P42/nmc tetragonal Hf0.5Zr0.5O2, Ba on 6.25% of cation sites, compensating O vacancies on 3.12% of O sites, fully relaxed Hf15Zr15Ba2O62 supercell, one special quasi-random structure
functional: r2SCAN+rVV10
remark: this method missed its lab check; the tetragonal cell is distorted, and is tetragonal only on average
total energy relative to the ferroelectric orthorhombic phase (Pca21): -3.2 meV per formula unit

clean Si(001)-(2×1) apart from the reaction site, reaction Br* + H* → HBr(g) (recombinative desorption) at the two atoms of one dimer (Si-Br and Si-H), periodic surface cell, 2.36 nm²
functional: r2SCAN+rVV10
remark: this method missed its lab check on barriers; a lower path may exist; no saddle was found
activation energy: 3.00 eV

β-Si3N4(0001) surface with 6.0 NH2 and 6.0 NH groups per nm², etch step (*N)2(*NH)SiF + FNO(g) → (*N)2SiF2 + *NH(NO) (FNO breaking the Si-N back bond (to *NH)), 1.50 nm^2 surface supercell
functional: transition-state theory on r2SCAN+rVV10
remark: this method missed its lab check on barriers; a lower path may exist
log10 of the rate per empty site in s⁻¹ for gas-phase reactant at 1 Torr crossing the barrier at 25 °C: -18.6
log10 of the rate per empty site in s⁻¹ for gas-phase reactant at 1 Torr crossing the barrier at 250 °C: -10.6
log10 of the rate per empty site in s⁻¹ for gas-phase reactant at 1 Torr crossing the barrier at 600 °C: -6.2
log10 of the rate constant (s⁻¹) from the adsorbed state at 25 °C: -12.9
log10 of the rate constant (s⁻¹) from the adsorbed state at 250 °C: -2.7
log10 of the rate constant (s⁻¹) from the adsorbed state at 600 °C: 2.7

atomic F adsorbed on GaAs(100)-(2×2), ending in As dimers with one H each, 0.78 adsorbates per nm²
functional: rev-vdW-DF2//r2SCAN+rVV10
remark: not checked against measurements; a self-trapped state could be lower; the gap nearly closes, so it's sensitive to the cell and method
E_ad (negative values indicate attraction to the surface): -3.52 eV
E_ads (vs. ½ F2): -2.34 eV

hydroxylated low-cristobalite SiO2(101) with 4.9 non-geminal silanols per nm², after 0.6 HF per nm² have adsorbed, 1.63 nm^2 surface supercell
functional: r2SCAN+rVV10
mean Bader charge per added fluorine atom bonded to 1 Si: -0.87 e
⟨d(F–Si)⟩ for added F bonded to 1 Si: 1.588 Å

α-Ga2O3, substitutional Au impurity at the Ga site
functional: HSE06
distance between Au and its nearest neighbor O in the +2 charge state: 1.98 Å
distance of the Au atom from the lattice site, charge +2: 0.16 Å
distance between Au and its nearest neighbor O in the +1 charge state: 1.99 Å
distance of the Au atom from the lattice site, charge +1: 0.11 Å
distance between Au and its nearest neighbor O in the 0 charge state: 2.08 Å
distance of the Au atom from the lattice site, charge 0: 0.00 Å

two-atom system of uncharged Pd and Pb in free space, lowest state found, referenced to the free atoms
functional: scalar-relativistic MP2
remark: not checked against measurements; lacks spin-orbit coupling, which matters here
interaction potential at an internuclear distance of 1.2 Å: 134.0 eV
interaction potential at an internuclear distance of 1.3 Å: 86.82 eV
interaction potential at an internuclear distance of 1.4 Å: 55.51 eV
interaction potential at an internuclear distance of 1.5 Å: 34.73 eV
interaction potential at an internuclear distance of 1.6 Å: 20.78 eV
interaction potential at an internuclear distance of 1.8 Å: 5.887 eV

H2S adsorbed at the bare (-111) face of monoclinic HfO2, adsorbed without dissociation, 0.76/nm²
functional: rev-vdW-DF2//r2SCAN+rVV10
remark: not checked against measurements; at best metastable, as a reacted form is lower in r2SCAN+rVV10
E_ad (negative values indicate attraction to the surface): -0.80 eV

self-trapped holes (a peroxide at charge +2) in amorphous In-Ga-Zn oxide (In:Ga:Zn = 1:3:6), on atoms within a few Å of an O site at the top of the valence band, originally bonded to Zn at 1.93 Å, Zn at 2.02 Å, Zn at 2.03 Å, Zn at 2.13 Å, Fermi level at the conduction band minimum, against the perfect film
functional: HISS
remark: a learned potential made the glass; not checked against measurements, and a related check on crystals missed; one site in one model
defect formation energy, q = +2: 3.89 eV

the Σ29 (520)[001] symmetric tilt grain boundary in bcc Mo
functional: r2SCAN + Landauer transport
remark: this method missed its lab check
RA product: 1.03 fΩ m²
mean electron reflection probability: 55.7 %
G/A (Landauer): 0.5412 ×10¹⁵ S/m²

LaAuAl (space group Pnma), r2SCAN structure, axes b < c < a
functional: r2SCAN + Boltzmann transport with a constant mean free path
remark: this method missed its lab check; the bands' parts of the mean Hall coefficient nearly cancel, so unequal scattering could change even its sign
ordinary Hall effect (OHE) coefficient in a weak a-axis magnetic field at 295 K (negative for electrons): 0.945 ×10⁻¹⁰ m³/C
normal Hall coefficient at 295 K (low field along b, negative for n-type conduction): -0.917 ×10⁻¹⁰ m³/C
R_H (ordinary, B → 0, B ∥ c, T = 295 K, negative if electron-like): 2.67 ×10⁻¹⁰ m³/C
direction-averaged ordinary low-field Hall coefficient R_H at 295 K (negative for electrons): 0.899 ×10⁻¹⁰ m³/C

gas-phase reaction Zn(GeH3)Cl → ZnCl + GeH3
functional: r2SCAN-D4//PBE0-D3(BJ)
bond dissociation enthalpy, ΔH_298: 279.2 kJ/mol